Computed values

At the r2SCAN level, Zr2TaSi2 (P4/mbm) shows a shear modulus G of 116 GPa and a Young's modulus of elasticity of 282 GPa.
At the r2SCAN level, KPd<sub>4</sub>Pt<sub>4</sub>Si<sub>8</sub> (P4) shows a shear modulus G of 48 GPa and a Young's modulus of elasticity of 127 GPa.
According to r2SCAN+D4, HfS<sub>2</sub> (Fd-3m) has a shear modulus G of 34 GPa and a Young's modulus of elasticity of 83 GPa.
At the r2SCAN level, LuZn<sub>8</sub>Co<sub>15</sub>S<sub>32</sub> (R3m) shows a shear modulus G of 55 GPa and a Young's modulus of elasticity of 140 GPa.